Computed values

crystal; symmetry; case; theory; remark; result
T1-Mo5Si3; -; vanadium at the Mo position (6-fold site), 10% V substitution; r²SCAN; -; N(E) within ~0.4 eV of E_F 0.576 states/eV per atom
Co2Pt4Ni3; C2/m; -; r²SCAN; -; "N(E) within ~0.4 eV of E_F 0.912 states/eV per atom; spin polarisation near the Fermi level -63.29 %; maximum spin magnetic moment on a single atom 2.106 μB"
P1 Si2 Te3 Y6; #12; neutral interstitial C, supercell of 36 atoms; GGA-PBEsol; -; N(E) within ~0.4 eV of E_F 0.274 states/eV per atom
SnPtS2Te2; P3m1; Br substituting for S (site 1 of 2), 1 in 8; rVV10; doubtful: it relaxed to a cell whose proportions differ from the given one's by over 8%; N(E) within ~0.4 eV of E_F 0.472 states/eV per atom